DFT results

Task: estimate the SevenNet-l3i5 (machine-learned potential) result for YCuOS (space group R-3m, no. 166).
Answer: second-order elastic constant C44 45.37 GPa, ν_VRH 0.327, speed of sound (longitudinal, polycrystalline) 5.798 km/s, polycrystalline transverse sound velocity 2.941 km/s and θ_D^el 392.7 K

Q: What does DFT-r2SCAN give for Rb2Ag2SeTe (space group P-6m2, no. 187) ((10-10) in-plane biaxial strain of -3%, no out-of-plane cell relaxation)?
A: The lowest q = 0 optical phonon frequency ν_opt (minus sign if imaginary) is 43.97 cm-1.